Calculations on polar orthorhombic (space group No. 29) HfO2 with Mg on 3.12% of cation sites, compensating V_O on 1.56% and uncompensated V_O on 3.12% of O sites (zero external stress, random alloy modelled by one Hf31MgO61 SQS) with PBEsol (remark: not checked against measurements) yield an a of 5.219 Å, a b-axis lattice parameter of 5.010 Å and a cell parameter c of 5.038 Å.

With PBEsol, we obtain for layered hexagonal AlN co-doped with 16.7 cat% Mg and 16.7 cat% Ti, held flat (Al32Mg8Ti8N48 SQS supercell, one configuration, coherent with wurtzite (0001) at +2% biaxial strain) (remark: not checked against measurements) an a of 3.257 Å and a cell parameter c of 4.315 Å.

With PBEsol, we obtain for zinc blende Al0.75Sc0.25N with P on 2.08% of the anion sites (stress-free, one quasi-random Al36Sc12PN47 cell) (remark: not checked against measurements) an a of 4.515 Å.

With LDA, we obtain for nonstoichiometric perovskite BaZrO3 missing 1 Ba and 1 O per 8-formula-unit supercell (lowest-energy supercell configuration found, free of stress, orthorhombic Amm2, pseudocubic cell edges a ≤ b ≤ c) (remark: not checked against measurements) a lattice constant a of 4.125 Å, a unit cell parameter b of 4.125 Å, a unit-cell edge length c of 4.159 Å, a volume per formula unit of 70.78 Å^3, an average bond angle at the anions bridging octahedra of 169.6 degrees and a largest deviation of α, β or γ from 90° of 0.2 degrees.